Calculated properties

Ba2RuRhGe2 (barium ruthenium rhodium germanide) [P-4m2], +1% strain applied along the [100] axis; HSE06 (remark: without LO-TO splitting); highest-frequency Γ mode without LO–TO splitting: 268 cm-1
Sc2SbTe [R-3m]; PBEsol (remark: without LO-TO splitting); highest-frequency Γ mode without LO–TO splitting: 224 cm-1
PtNi2Al3 intermetallic [P4/mmm]; PBEsol (remark: without LO-TO splitting); highest-frequency Γ mode without LO–TO splitting: 359 cm-1
V3C2N [Immm], +1.5% biaxial strain in the (001) plane; HSE06 (remark: without LO-TO splitting); highest-frequency Γ mode without LO–TO splitting: 707 cm-1
HfTa3C4 (hafnium tantalum carbide) [Pm-3m]; PBEsol (remark: without LO-TO splitting); highest-frequency Γ mode without LO–TO splitting: 665 cm-1
Ba2ScO3Cl [P4/nmm]; r2SCAN (remark: without LO-TO splitting); highest-frequency Γ mode without LO–TO splitting: 623 cm-1
Y2AsTe [R-3m], fixed Sc2AsTe cell; r2SCAN (remark: without LO-TO splitting); highest-frequency Γ mode without LO–TO splitting: 262 cm-1
ordered MgZr0.5Ti0.5O3 [C2/m]; r²SCAN+D3(BJ)-ATM (remark: without LO-TO splitting); highest-frequency Γ mode without LO–TO splitting: 804 cm-1
Na2CaSnSTe3 [Cm], (100) plane strained biaxially by +2%; r2SCAN (remark: without LO-TO splitting); highest-frequency Γ mode without LO–TO splitting: 309 cm-1
Ga2AlB3N2P4 [Cm], +1.5% biaxial strain in the (001) plane, other dimensions held; PET-OMAD-S (machine-learned potential) (remark: without LO-TO splitting); highest-frequency Γ mode without LO–TO splitting: 874 cm-1
Ti3Fe2Ga3 intermetallic [P-62m]; PBEsol (remark: without LO-TO splitting); highest-frequency Γ mode without LO–TO splitting: 282 cm-1
rock-salt TiN [Fm-3m], -2% biaxial strain in the (111) plane; MEAM (force field) (remark: without LO-TO splitting); highest-frequency Γ mode without LO–TO splitting: 568 cm-1
LaRu2SiAs [I4mm], (001) plane strained biaxially by -1%; PET-MAD-S 1.6 (machine-learned potential) (remark: without LO-TO splitting); highest-frequency Γ mode without LO–TO splitting: 340 cm-1
3R-TaSe2 [R3m], +3% shear strain between [1-100] and [11-20]; rev-vdW-DF2 (remark: without LO-TO splitting); highest-frequency Γ mode without LO–TO splitting: 246 cm-1
Pb2MgSnTe4 [R3m], -1% biaxial strain in the (11-20) plane; r2SCAN (remark: without LO-TO splitting); highest-frequency Γ mode without LO–TO splitting: 202 cm-1
RaAlInTe4 (radium aluminum indium telluride) [I222]; PET-MAD-S 1.6 (machine-learned potential) (remark: without LO-TO splitting); highest-frequency Γ mode without LO–TO splitting: 302 cm-1
HfNbCu2Si4 (hafnium niobium copper silicide) [P4mm]; PET-OMAD-S (machine-learned potential) (remark: without LO-TO splitting); highest-frequency Γ mode without LO–TO splitting: 363 cm-1
Pt2Cl5F3 [Cm]; r2SCAN (remark: without LO-TO splitting); highest-frequency Γ mode without LO–TO splitting: 639 cm-1
Pt5Au intermetallic [P4/mmm], (001) plane strained biaxially by -2.4%; BEEF-vdW (remark: without LO-TO splitting); highest-frequency Γ mode without LO–TO splitting: 166 cm-1
CsRbH2I4 [I422]; r2SCAN (remark: without LO-TO splitting); highest-frequency Γ mode without LO–TO splitting: 759 cm-1
LiSrP (lithium strontium phosphide) [P-6m2], (11-20) plane strained biaxially by +2.4%; r2SCAN (remark: without LO-TO splitting); highest-frequency Γ mode without LO–TO splitting: 420 cm-1
InAl5As3Sb3 [P3m1], -1.5% biaxial strain parallel to (11-20), zero out-of-plane strain; PET-OMAD-S (machine-learned potential) (remark: without LO-TO splitting); highest-frequency Γ mode without LO–TO splitting: 367 cm-1
Fr2MoOI5 [I4mm], -1.5% uniaxial strain along [110]; HSE06 (remark: not the ground state; without LO-TO splitting); highest-frequency Γ mode without LO–TO splitting: 1027 cm-1
NiAg4Sn [C2/m]; r2SCAN (remark: without LO-TO splitting); highest-frequency Γ mode without LO–TO splitting: 188 cm-1